Simulation summary

PBEsol, with HSE06's band energies run on Al2BeC2 in I-42d, carriers: electrons finished: relative contribution of acoustic phonons to the resistivity for conduction electrons, to the nearest 5 per cent = 25 %, DOS effective mass m*d of electrons with HSE06 band energies = 0.29 mₑ
PBEsol, with HSE06's band energies run on magnesium tetraboride (MgB4) in Pnma finished: relative contribution of acoustic phonons to the resistivity for conduction electrons, to the nearest 5 per cent = 5 %, electron transport lifetime τtr = 28 fs, mobility of electrons along the most favourable axis, calculated with full matrix elements = 170 cm2/V·s, absolute value of the Seebeck coefficient S at n = 10¹⁸ cm⁻³ (n-type, same model) = 520 μV K⁻¹, DOS effective mass m*d of electrons with HSE06 band energies = 1.78 mₑ, n-type weighted mobility μn(md*/m0)^(3/2) = 220 cm2/V·s
PBEsol, with HSE06's band energies run on 1T-GeS2 in P-3m1, carriers: electrons finished: relative contribution of acoustic phonons to the resistivity for conduction electrons, to the nearest 5 per cent = 15 %, DOS effective mass m*d of electrons with HSE06 band energies = 1.55 mₑ
PBEsol, with HSE06's band energies run on In2CdSiP4 in I-42m, carriers: electrons finished: relative contribution of acoustic phonons to the resistivity for conduction electrons, to the nearest 5 per cent = 5 %, DOS effective mass m*d of electrons with HSE06 band energies = 0.15 mₑ
PBEsol, with HSE06's band energies run on BeAg2GeSe4 in I-4, carriers: electrons finished: relative contribution of acoustic phonons to the resistivity for conduction electrons, to the nearest 5 per cent = 5 %, DOS effective mass m*d of electrons with HSE06 band energies = 0.16 mₑ
PBEsol, with HSE06's band energies run on SnIn2ZnP4 in I-42m finished: relative contribution of acoustic phonons to the resistivity for conduction electrons, to the nearest 5 per cent = 0.00 %, electron transport lifetime τtr = 280 fs, mobility of electrons along the most favourable axis, calculated with full matrix elements = 4600 cm2/V·s, absolute value of the Seebeck coefficient S at n = 10¹⁸ cm⁻³ (n-type, same model) = 160 μV K⁻¹, DOS effective mass m*d of electrons with HSE06 band energies = 0.10 mₑ, basal-plane electron mobility (tetragonal, trigonal or hexagonal crystal) = 4600 cm2/V·s
PBEsol, with HSE06's band energies run on Bi2BaO6 in P-31m finished: relative contribution of acoustic phonons to the resistivity for conduction electrons, to the nearest 5 per cent = 0.00 %, electron transport lifetime τtr = 14 fs, mobility of electrons along the most favourable axis, calculated with full matrix elements = 58 cm2/V·s, absolute value of the Seebeck coefficient S at n = 10¹⁸ cm⁻³ (n-type, same model) = 360 μV K⁻¹, DOS effective mass m*d of electrons with HSE06 band energies = 0.47 mₑ, basal-plane electron mobility (tetragonal, trigonal or hexagonal crystal) = 58 cm2/V·s
PBEsol, with HSE06's band energies run on WSeS in P-6m2, carriers: electrons finished: relative contribution of acoustic phonons to the resistivity for conduction electrons, to the nearest 5 per cent = 40 %, DOS effective mass m*d of electrons with HSE06 band energies = 1.46 mₑ